Computed values

With HISS, we obtain for interstitial O near the a-La2O3/a-SiO2 interface (3.2 Å deep in the a-La2O3 layer measured from interface 1, with bonds to 4 La and 1 O when charged +2, and to 4 La when charged -2) (remark: one site in one model; a metastable level in HSE06; includes a wider rearrangement of the stack; the defect moves or rebonds away from this site; not converged with the cell's size; the same calculation in HSE06 missed its lab check) a transition level above valence band of amorphous La2O3 (+2/+1) of 2.64 eV and a transition level above valence band of amorphous La2O3 (+1/0) of 1.48 eV.